Computed values

Formula, Method, Remark, "dNN(Mn–Se), q = +1 [Å]", "Mn Bader charge, charge state +1 [e]", Overall spin moment when the charge is 0 [Bohr magnetons], "dNN(Mn–Se), q = 0 [Å]", "Mn Bader charge, charge state 0 [e]", Overall spin moment when the charge is -1 [Bohr magnetons]
Mn on Pt's site in free-standing monolayer 1T-PtSe2, HSE06 hybrid DFT, "such sites, shapes and spins missed their lab check", 2.51, 1.15, 3, 2.52, 1.17, 4